{"compound": "Na4CdO3", "space_group": "Cc", "method": "r2SCAN+rVV10", "G [GPa]": 21, "elastic modulus [GPa]": 56}
{"compound": "Mn2TiTe4", "space_group": "Cmmm", "method": "r2SCAN", "G [GPa]": 23, "elastic modulus [GPa]": 58}
{"compound": "Mn3Te2Cl4", "space_group": "Pnnm", "method": "r2SCAN+rVV10", "G [GPa]": 18, "elastic modulus [GPa]": 48}
{"compound": "Mn3Be", "space_group": "Fm-3m", "method": "r2SCAN", "G [GPa]": 60, "elastic modulus [GPa]": 147}